compound; space group; theory; Hill-averaged shear modulus G_H [GPa]; E_Hill [GPa]; C11 [GPa]; C12 [GPa]; C13 [GPa]; C33 [GPa]
hexagonal AlNiPdZr; P-6m2, No. 187; PET-OMat-S (machine-learned potential); 54.50; 145.4; 223.4; 119.3; 96.67; 243.6
trigonal ordered Zr0.5Hf0.5N; P3m1, No. 156; PET-OMat-S (machine-learned potential); 133.2; 337.8; 411.5; 146.0; 173.5; 376.0